Calculated properties

Crystal; Symmetry; Case; Functional; Result
alpha-quartz GeO₂; No. 152; Ge-site B, q = -1, point group C2; HSE06 at r2SCAN's lattice; ⟨d(B–O)⟩ over 4 O neighbors of the defect B 1.477 Å
wurtzite BeO; -; Be-site B, +1 charge state, C_3v configuration; r2SCAN meta-GGA; "⟨d(B–O)⟩ over 4 O neighbors of the defect B 1.508 Å; net μ_spin 0 μ_B"